formula; system; theory; remark; trap energy E_T − E_V for the +2/0 transition, with respect to the a-In₂O₃ valence band [eV]
V_O–2F complex near the interface of a-HfO₂ on a-In₂O₃; distance from interface 1 into the amorphous In₂O₃: 0.6 Å; HSE06; "one site in one model; the glass itself may hold the carrier; this method missed its lab check"; 0.91